{"compound": "uncovered (111) face of rhodium", "system": "band of the symmetric B-F stretch of F bonded to B (one mode per cell) at the reacting site before the step F* + BF2* → BF3 (earlier: BF3 dissociates at its bond to F), 1.0 nm² cell", "method": "r2SCAN+rVV10", "mean length of the bonds involved in the stretch [angstrom]": 1.349, "Cartesian harmonic force constant k coupling the two atoms along their bond [eV/Å²]": 27.2}
{"compound": "Ir at a Σ = 13 (510)[001] symmetric tilt GB in body-centred cubic Mo", "system": "one solute atom per 0.76 nm²", "method": "DFT (PBEsol)", "remark": "only its sign in r2SCAN was checked against measurements", "Δ(2γ_int) per solute atom in the Rice-Wang model, solute in the as-cleaved position (negative = embrittling) [eV]": -0.35}
{"compound": "alpha-Ge", "system": "Fe in an interstitial position, at the measured lattice, charge +1, spin 3/2, about C3v symmetry, nucleus: Fe with 10 Ge at 2.52 to 2.92 Å, part of the defect and with the most spin", "method": "DD-PBE0 on HSE06 geometries", "remark": "transition-metal guests' couplings missed their lab check; the orbital term is left out, and may be large", "isotropic component of the ⁵⁷Fe A tensor [MHz]": -11.9, "anisotropic ⁵⁷Fe hyperfine coupling constant b (A∥ = a + 2b) [MHz]": 1.92}
{"compound": "gas-phase reaction TiHCl₃ + H₂ → TiH₂Cl₂ + HCl", "method": "collision-limit rate theory on PBE0-D3(BJ)//ωB97X-D3(BJ)", "remark": "the same calculation in ωB97M-V missed its lab check on rates; no saddle was found, and the real rate may be far lower", "common logarithm of an upper bound on the second-order rate coefficient in cm³ molecule⁻¹ s⁻¹ at 100 °C in the infinite-pressure limit": -33.7, "common logarithm of an upper bound on the second-order rate coefficient in cm³ molecule⁻¹ s⁻¹ at 200 °C in the infinite-pressure limit": -28.2, "common logarithm of an upper bound on the second-order rate coefficient in cm³ molecule⁻¹ s⁻¹ at 300 °C in the infinite-pressure limit": -24.6, "common logarithm of an upper bound on the second-order rate coefficient in cm³ molecule⁻¹ s⁻¹ at 400 °C in the infinite-pressure limit": -22.1}
{"compound": "gaseous SeO2F", "system": "name: fluorodioxoselenium", "method": "binary-encounter-Bethe (BEB) theory on G0W0 levels//ωB97X-D3(BJ)", "remark": "not checked against measurements", "rate coefficient for ionization by electron impact (Maxwell–Boltzmann distribution, k_BT_e = 2 eV) [m³/s]": 4.7e-17, "rate coefficient for ionization by electron impact (Maxwell–Boltzmann distribution, k_BT_e = 3 eV) [m³/s]": 6e-16, "rate coefficient for ionization by electron impact (Maxwell–Boltzmann distribution, k_BT_e = 5 eV) [m³/s]": 5.4e-15, "rate coefficient for ionization by electron impact (Maxwell–Boltzmann distribution, k_BT_e = 10 eV) [m³/s]": 3.7e-14}
{"compound": "amorphous mixed oxide of indium, gallium and zinc in the atomic proportions 1:2:1", "system": "O atom (bonded to 1 In, 1 Ga and 1 Zn; 3.92 Å from the defect) at interstitial H (charge +1; as a hydroxyl; nearest metals Ga at 2.4 Å, Ga at 2.8 Å, Ga at 2.8 Å, Zn at 2.8 Å and Ga at 2.9 Å)", "method": "r2SCAN meta-GGA", "remark": "not checked against measurements; a learned potential made the glass; includes a lasting rearrangement of the glass; without the cell's charged background, about 0.2 eV higher per unit of positive charge; with the core hole its sign may differ", "initial-state O 1s core-level binding energy shift relative to the O average in the defect-free film [eV]": -0.02, "O 1s binding energy shift in the initial-state approximation, relative to the same atom without the defect [eV]": 0.00}
{"compound": "a-InGaZnO₄ with 6.9 surface OH sites per nm²", "system": "band of the Zr-O stretch of O bonded to two Zn and Zr (mixed with the symmetric Zn-O stretch of O bonded to two Zn and Zr; one mode per cell) at the reacting site after the step O-ZrCl3* + H2O → O-ZrCl2(OH)* + HCl (earlier: ZrCl4 binds at O-H and loses Cl as HCl), 1.2 nm² cell", "method": "rev-vdW-DF2", "remark": "not checked against measurements; one small patch, and a learned potential made the glass; other bonds also changed, which the equation doesn't show; the product may have lower forms", "absolute IR intensity A per cell (E-field perpendicular to the surface) [km/mol]": 110}
{"compound": "a-In-Ga-O (cation ratio In:Ga = 1:5)", "system": "O atom (neighbours Ga at 1.85 Å (which has 3 O), Ga at 1.92 Å (4 O), Ga at 2.05 Å (5 O); 2.36 Å from the defect) at an O vacancy holding one H (charge +1; as H on metal; the missing O was bonded to 3 Ga; nearest metals Ga at 1.7 Å, Ga at 2.1 Å, Ga at 2.2 Å, Ga at 3.4 Å and Ga at 3.6 Å)", "method": "r2SCAN meta-GGA", "remark": "not checked against measurements; a learned potential made the glass; the structure isn't a minimum in HSE06; without the cell's charged background, about 0.2 eV higher per unit of positive charge; with the core hole its sign may differ", "initial-state O 1s core-level binding energy shift relative to the O average in the defect-free film [eV]": 0.50, "O 1s binding energy shift in the initial-state approximation, relative to the same atom without the defect [eV]": 1.29}
{"compound": "(001) face of bare monoclinic ZrO₂", "system": "ordered monolayer of the sulfonic acid C8H18O3S (R-SO3H → RSO3* + H*, R = octyl, H* on a surface anion), 2.48 molecules per nm², 2 per cell", "method": "BEEF-vdW on rev-vdW-DF2 geometries", "remark": "not checked against measurements; the surface may rebuild to a lower form; includes a rearrangement of the surface", "monolayer formation energy per molecule from the uncoated substrate and the vapor (negative values favorable) [eV]": -2.72}
{"compound": "rearranged form of amorphous SiO2 with free OH, then modified (added HCl: 2.8 per nm²)", "system": "recoil ejection of HCl from the surface, kick along the outward normal to the group HCl as a whole, which has no covalent bonds to the surface and whose Cl lies 1.35 Å below the highest atom, 1.45 nm² cell at 0 K, one trajectory after a recoil of 0.7143 eV", "method": "r2SCAN molecular dynamics", "remark": "a learned potential made the glass", "maximum attractive force on the departing HCl [eV/Å]": 0.20, "outward normal displacement Δz of HCl at the force maximum [angstrom]": 1.11, "angle of departure from the surface normal as the recoiling HCl comes clear [°]": 42, "lateral KE of the ejected HCl as it comes clear [eV]": 0.09, "rotation-vibration kinetic energy of the HCl fragment as it breaks free of the surface [eV]": 0.00, "E_k(slab) when the HCl gets clear of the surface [eV]": 0.04}
{"compound": "clean (1̄11) facet of m-HfO₂", "system": "band of the symmetric Si-C stretch of CH3 bonded to Si (one mode per cell) at the reacting site after the step SiMe3Cl → SiMe3* + Cl*, 1.3 nm² cell", "method": "r2SCAN+rVV10", "remark": "the product may have lower forms", "mean length of the bonds involved in the stretch [angstrom]": 1.864, "Cartesian harmonic force constant k coupling the two atoms along their bond [eV/Å²]": 14.9}
{"compound": "4H-SiC", "system": "substitutional Be impurity at the Si site neighboring a substitutional Sc impurity at the Si site, 4H polytype, charge 0, spin 1/2, on the quasi-cubic site of Si and the quasi-cubic site of Si, about C1 symmetry, nucleus: C with 1 C at 1.50 Å, 1 Be at 1.89 Å, 2 Si at 1.95 Å and 1 Sc at 2.40 Å, 1.5 Å from the atom with the most spin", "method": "HSE06 hybrid DFT", "isotropic HFCC for ¹³C [MHz]": 26.2, "dipolar ¹³C hyperfine coupling constant T (A∥ = a_iso + 2T) [MHz]": 23.2, "N↑ − N↓ in the atom's Voronoi cell [electrons]": 0.237, "N_s↑ − N_s↓ in the atom's PAW sphere [electrons]": 0.008, "N_p↑ − N_p↓ in the atom's PAW sphere [electrons]": 0.121}